Within HSE06 ΔSCF on r2SCAN+rVV10 geometries, a surface Hf atom (bonded to 6 O, and to O of the adsorbate; 2.0 Å below the adsorbate-free surface's top heavy atom) beside intact adsorbed hexafluoroacetylacetone (enol) on surface-hydroxylated m-HfO2(-111) (2.3 OH_t and 2.3 OH_br per nm²) (coverage = 0.76/nm2) (remark: its lab check passed, but had no case like this; its calibration, in a metal, may not carry over; at best metastable, as a reacted form is lower; a bond of the surface opens; less sure for a transition metal in a compound) is found to have a core-level Hf 4f7/2 binding energy (from the vacuum level of the adsorbate-free surface, calibrated to one measured line) of 21.38 eV.